DFT results

Ag substituting for Sc at the Σ5 (210)[001] symmetric tilt grain boundary in L12 Al3Sc, one solute atom per 1.12 nm²
functional: DFT (r2SCAN)
remark: not checked against measurements; the solute relaxes over 1 Å off that site
minimum segregation energy over all sites, relative to a substitutional site in bulk Al<sub>3</sub>Sc (negative if bound): -1.06 eV